## H loss from adsorbed HCOOH to give COOH* and H* on Rh(211) after preadsorption of 1.7 C5H5 per nm², 1.78 nm² cell
harmonic transition-state theory on r²SCAN+rVV10//rev-vdW-DF2 results
remark: the same calculation in rev-vdW-DF2 missed its lab check on clean surfaces' barriers; the barrier may be too high, as the path starts above the reactants' lowest state; the layer rearranges into a higher form than its reference, and a lower one may exist; the search may have missed a lower arrangement of the layer; the saddle is mainly another motion than the bond's breaking; the slab's lower magnetic state isn't used
base-10 logarithm of the forward reaction rate constant in s⁻¹ at 200 °C: 8.9
base-10 logarithm of the forward reaction rate constant in s⁻¹ at 300 °C: 9.5
base-10 logarithm of the forward reaction rate constant in s⁻¹ at 400 °C: 9.9
log10 of the reverse rate constant in s⁻¹ at 300 °C, per site at unit coverages: 1.5

## HCOOH* → HCO* + OH* on Ru(0001) precovered with 11.8 F atoms/nm², 1.02 nm² cell
harmonic transition-state theory on rev-vdW-DF2 results
remark: this method missed its lab check on clean surfaces' barriers; the barrier may be too high, as the path starts above the reactants' lowest state
base-10 logarithm of the forward reaction rate constant in s⁻¹ at 200 °C: -8.6
base-10 logarithm of the forward reaction rate constant in s⁻¹ at 300 °C: -5.0
base-10 logarithm of the forward reaction rate constant in s⁻¹ at 400 °C: -2.4
log10 of the reverse rate constant in s⁻¹ at 300 °C, per site at unit coverages: 9.2
common logarithm of the reaction probability per surface collision from the gas phase at 300 °C, layer blocking not included: -10.8

## reaction NH₃* → NH₂* + H* on Ir(211) precovered with 1.6 hfac per nm², 1.82 nm² cell, hfac: hexafluoroacetylacetonate
harmonic transition-state theory on RPBE//rev-vdW-DF2 results
base-10 logarithm of the forward reaction rate constant in s⁻¹ at 200 °C: 1.8
base-10 logarithm of the forward reaction rate constant in s⁻¹ at 300 °C: 3.8
base-10 logarithm of the forward reaction rate constant in s⁻¹ at 400 °C: 5.1
log10 of the reverse rate constant in s⁻¹ at 300 °C, per site at unit coverages: 0.8

## reaction MoCp2Cl2* → MoCpCl2* + (Cp)* on Mo(110) precovered with 3.4 C2H5 per nm², 1.75 nm² cell
harmonic transition-state theory on RPBE//rev-vdW-DF2 results
remark: an adsorbed state may be short-lived; it may split as it lands; only an estimate, as no saddle converged; may be too fast, as any rise to the separated fragments isn't counted
base-10 logarithm of the forward reaction rate constant in s⁻¹ at 200 °C: 8.1
base-10 logarithm of the forward reaction rate constant in s⁻¹ at 300 °C: 9.1
base-10 logarithm of the forward reaction rate constant in s⁻¹ at 400 °C: 9.8